compound & symmetry & functional & result \\
\hline
Pb3CdZn2O6(OH)6 & P21/c & HSE06 & calculated band gap including spin-orbit coupling 1.72 eV \\
triclinic TiMnCa2Sr2Ge2O12 & P1 & HSE06 & calculated band gap including spin-orbit coupling 2.80 eV \\
Cs2LiCu2Fe2TaSe8 & P2 & HSE06 & calculated band gap including spin-orbit coupling 1.50 eV \\
ScSn2SbS6 & P1 & HSE06+D3 & calculated band gap including spin-orbit coupling 1.43 eV; energy relative to the most stable decomposition products 4 meV per atom \\
cubic V3TiSr4O12 & Im-3m & r2SCAN & calculated band gap including spin-orbit coupling 0.23 eV \\